Simulation summary

Compound & Space group & System & Method & Remark & Result \\
\hline
hydroxylated monoclinic HfO$_2$($\bar{1}$11) slab carrying 2.3 bridging and 2.3 terminal OH groups per square nanometer & - & band of the O-H stretch of OH bonded to Hf (one mode per cell) at the reacting site before the step O-H* + MoF6 → O-MoF5* + HF, cell covering 1.3 square nanometres & PBEsol & not checked against measurements; other bonds also changed, which the equation doesn't show & surface-normal component of the infrared intensity per cell 11 km/mol \\
GaMe3 adsorbed on bare β-Si3N4(10-10) & - & 0.76 intact molecules per nm² & r²SCAN+rVV10 & partly dissociated, with a bond stretched by over 18%; at best metastable, as a reacted form is lower in r2SCAN+rVV10 & shortest interfacial C-Si bond, adsorbate C to substrate Si 1.91 Å; largest change in Ga-C bond length on adsorption 0.512 Å; largest change in C-H bond length on adsorption 0.017 Å \\
GaN (gallium nitride) & - & pair made of In substituting for Ga and the F interstitial, charge -1, Cs symmetry, local vibrational mode: the 4th highest of 7 found about its light atoms, mostly of atoms other than the defect's F, in a phonon gap & r2SCAN & its lab check passed, but had no case like this; further local modes may be missing & ω$_{harm}$ 520 cm^-1 \\
bare Al(111) & - & band of the symmetric N-C stretch of CH3 bonded to N (4 modes per cell) at the reacting site after the step Hf(NMe2)4 → Hf(NMe2)3* + NMe2*, 1.1 nm² cell & rev-vdW-DF2 & not checked against measurements; the product may have lower forms & surface-normal component of the infrared intensity per cell 57 km/mol \\
interstitial Sc atom in porous organosilicate glass (SiCOH) with two methyls per three Si atoms & - & E$_F$ − E$_{VBM}$ = E$_g$/2 & r2SCAN & not checked against measurements; the glass is a bond-switching model; a higher charge may be more stable & lowest-energy charge state 1 e \\
SiO$_2$ & No. 92 & α-cristobalite, uniaxial tension along [001], other stresses relaxed & r2SCAN & past the first instability in r2SCAN & [100] lateral strain at a longitudinal tensile strain of 45% -6.2 %; [100] lateral strain at a longitudinal tensile strain of 47.5% -6.5 %; [100] lateral strain at a longitudinal tensile strain of 50% -6.8 %; [100] lateral strain at a longitudinal tensile strain of 51.2% -6.9 % \\
fluorinated α-Al$_2$O$_3$(0001) with 10.2 F/nm² & - & ligand transfer F* + AlCl(CH3)2 → CH3* + AlFCl(CH3), which hands CH3 to a top Al atom (originally bonded to 2 O and 2 F; already with 2 CH3 in place of as many F), simulation cell with a 1.37 nm² cross-section parallel to the surface & r²SCAN+rVV10 & the starting surface has a lower form & Bader charge of the reacting F at the TS -0.92 e; Bader charge of the reacting C at the TS -0.76 e \\
monoclinic ZrO2 & P21/c & Li on Zr's site, charge -3, C1 symmetry, atom: the defect's Li, with 4 O as neighbours & r2SCAN & - & single-atom spring constant k$_{max}$ along the stiffest direction with all other atoms clamped 3.71 eV/Å²; middle eigenvalue of the on-site force-constant matrix with all other atoms held fixed 1.98 eV/Å²; minimum principal value of the onsite force-constant tensor Φ$_{ii}$ (all other atoms clamped) 1.44 eV/Å² \\
a-Al$_2$O$_3$/a-InGaZn$_4$O$_7$ stack & - & Zn atom (bonded to 3 O at 1.93 to 2.10 Å and 1 N at 2.04 Å; bonded to the added N; 5.4 Å into the amorphous InGaZn4O7 from the interface) at N on O's site with added H (charge 0; 6.8 Å into the amorphous InGaZn4O7 from the interface) in a stack & HSE06 & one small model of the interface; includes a wider rearrangement of the stack & ground-state Zn partial charge from intrinsic atomic orbitals 1.45 e \\
rutile TiO2 & P42/mnm & Ir on Ti's site, net spin 2 μB at charge +3 and 3 μB at charge +2 & DD-r²SCAN & the spin is unsure; depends on the cell's size; the host also self-traps holes; such values missed their lab check & vertical optical ionization energy, hole to the valence band, initial charge state +3 1.06 eV \\
SiO2 on Si(001) under 1.5% biaxial compression & - & O atom (bonded to 2 Si at 1.60 to 1.62 Å with an angle of 146°; 3.3 Å from the defect's centre; 4.3 Å into the amorphous SiO2 from the other interface) at interstitial H (charge -1; 5.1 Å into the amorphous SiO2 from the interface) in a stack & HSE06 & one small model of the interface & ground-state O partial charge from intrinsic atomic orbitals -0.93 e \\
a 6-atom Sn cluster on Pt(111) & - & unreacted with the surface & RPBE & the same calculation in r2SCAN+rVV10 missed its lab check; a larger cell may hold a lower, longer shape & energy of the non-flat (heaped or upright) geometry referenced to the flat-lying geometry 1.51 eV \\
Ge segregated to the coincidence interface between Mo(110) and Si-terminated 3C-SiC(111) & - & 0.84 nm² of interface per solute atom, surface cell ratio 6:5, relative rotation 19.5°, residual SiC strain 2.3% / 0.2% & r2SCAN & not checked against measurements; an idealized interface, with no sites tried inside the SiC & E$_{seg}$^FS, solute from a bulk substitutional site in Mo to the Mo fracture surface (negative = binding) -2.05 eV \\
third transition state in the aqueous cleavage of the Si-H bond of Si(OSiH3)(SiH3)2-H (a cluster model of silicon's native oxide) by OH⁻ with N(CH3)4⁺ & - & 3 further explicit waters, etchant at 1 mol/L, its parts already together, associative path; at this point: H transfer & ωB97M-V/SMD//B3LYP-D4 & - & q$_{IAO}$(central Si) 1.06 e; IAO atomic charge on the departing H atom -0.46 e \\
an Al vacancy near the interface of SiO2 on the polar faces of Al0.25Ga0.75N & - & 1.4 Å into the Al0.25Ga0.75N from interface 2, the N face, (000-1), of Al0.25Ga0.75N against SiO2, at a site bonded to 4 N, Fermi level at the VBM of Al0.25Ga0.75N, against fcc Al & HISS & one site in one model; the defect moves or rebonds away from this site; includes a wider rearrangement of the stack; a hybrid's energy for a metal is a doubtful reference; not checked against measurements & defect formation energy in charge state +4 4.11 eV; defect formation energy in charge state +3 4.14 eV; defect formation energy in charge state +1 7.12 eV; defect formation energy in charge state 0 9.25 eV \\
CH$_3$ adsorbate on the Al termination of Al$_3$Ti(110) with an existing Al(CH$_3$) adlayer (5.7 Al(CH$_3$) nm⁻²) & - & 1.4 nm² of surface per periodic cell & r²SCAN+rVV10//rev-vdW-DF2 & the same calculation in rev-vdW-DF2 missed its lab check on clean surfaces; the layer rearranges into a lower form than its reference; the search may have missed a lower arrangement of the layer & energy of adsorption (negative = exothermic) -1.90 eV; change in E$_{ads}$ with respect to the pristine surface (positive = less strongly bound) -0.14 eV \\